Simulation summary

monoclinic In<sub>2</sub>Ag<sub>2</sub>Sr (space group C2/m)
functional: r2SCAN
real permittivity ε′ at 633 nm: -14
optical dielectric constant (imaginary part, 633 nm): 13

cubic AlFeCrHf (space group F-43m)
functional: r2SCAN
mean atomic volume: 14.7 A^3/atom

orthorhombic ScCaGe<sub>2</sub> (space group Amm2)
functional: r2SCAN
free-carrier plasma frequency: 3.33 eV
root mean square (RMS) electron velocity on the Fermi surface: 3.99 ×10⁵ m/s
ρ<sub>0</sub> × λ: 18.9 ×10⁻¹⁶ Ω m²
minimum unscreened plasma frequency: 1.67 eV
Drude plasma energy (maximum over directions): 4.79 eV
resistivity × MFP along the best axis: 9.29 ×10⁻¹⁶ Ω m²

Zr4TiN5 (space group I4/m)
functional: r2SCAN
second-order elastic constant C<sub>11</sub>: 514 GPa
second-order elastic constant C<sub>12</sub>: 148 GPa
second-order elastic constant C<sub>13</sub>: 122 GPa
second-order elastic constant C<sub>33</sub>: 559 GPa
second-order elastic constant C<sub>44</sub>: 130 GPa
second-order elastic constant C<sub>66</sub>: 152 GPa